surface-hydroxylated α-Al$_2$O$_3$(0001) with bridge-bonded OH at an areal density of 15.3 nm⁻², band of the rock of CH3 bonded to Si (mixed with the antisymmetric Si-C stretch of CH3 bonded to Si; the 3rd highest in wavenumber of 3 such; 2 modes per cell) at the reacting site before the step O-SiMe3* + AlMe3 → O-AlMe2* + SiMe4 (earlier: SiMe3(NMe2) binds at O-H and loses NMe2 as HNMe2), 1.4 nm² cell by r2SCAN+rVV10 (remark: such values missed their lab check in r2SCAN+rVV10) → intensity-weighted average harmonic wavenumber 660 1/cm
Si dangling bond bonded to two Si atoms and one Ge atom near the interface of a HfO$_2$/SiO$_2$ gate stack on strained Si$_{0.75}$Ge$_{0.25}$(001), Si$_{0.75}$Ge$_{0.25}$ at the in-plane lattice constant of Si, 0.4 Å into the Si0.75Ge0.25 from interface 1, the upper (001) face of Si0.75Ge0.25 against SiO2, total charge 0, reaction: Si• + NH3 → Si-NH2 + H by r2SCAN + transition-state theory with a kT/h prefactor (remark: one path at one site in one model; the bonds that change differ from those named; the released atom ends up bonded, not free; not checked against measurements) → base-10 logarithm of the zero-point-corrected forward rate in s⁻¹ at 125 °C -1.7, base-10 logarithm of the zero-point-corrected forward rate in s⁻¹ at 400 °C 4.5
the gas-phase reaction HfI3 → HfI2 + I by ωB97M-V//PBE0-D3(BJ) (remark: not checked against measurements; spin-contaminated) → heat of reaction, ΔH, at 298 K 329.8 kJ/mol
ferroelectric orthorhombic HfO$_2$, titanium on the hafnium site paired with carbon on the oxygen site, charge -1, spin 1/2, on the O site with 3 Hf at a mean 2.10 Å, about C1 symmetry, nucleus: O with 3 Hf at 2.04 to 2.13 Å, 2.92 Å from the atom with the most spin by DFT-HSE06 (remark: this charge is never the stable one; the electron may be partly the host's own) → principal component of A(¹⁷O) with the smallest absolute value -5.77 MHz, principal component of A(¹⁷O) with the second-largest magnitude -5.79 MHz, oxygen-17 hyperfine interaction tensor eigenvalue farthest from zero -13.3 MHz, core-polarization contribution to the ¹⁷O isotropic hyperfine coupling constant 1.82 MHz